DFT results

melt-quenched amorphous InGaZnO4 (quench rate 270 K/ps), O atom (neighbours Ga at 1.85 Å (which has 4 O), In at 2.06 Å (5 O), In at 2.14 Å (6 O)), melt-quench model no. 5, without defects
functional: DFT (r2SCAN)
remark: not checked against measurements; a learned potential made the glass
O 1s binding energy shift without final-state effects, relative to the O average in the defect-free film: -0.04 eV